Calculated properties

crystal, method, remark, dissociation energy (T = 0 K) [eV]
the gas-phase dissociation NiHI⁺ (rearranged) → NiH + I⁺, ωB97M-V//ωB97X-D3(BJ), "not checked against measurements; includes a large, rough spin-orbit shift", 4.47
dissociation of gaseous TiF2⁺ into TiF and F⁺, ωB97M-V//ωB97X-D3(BJ), not checked against measurements, 15.97
loss of SiH3⁺ from gaseous Bi(SiH3)2⁺ to leave neutral Bi(SiH3), ωB97M-V//ωB97X-D3(BJ), not checked against measurements, 2.56
gas-phase dissociation SeI4⁻ (rearranged) → SeI3 + I⁻, ωB97M-V//ωB97X-D3(BJ), not checked against measurements, 1.51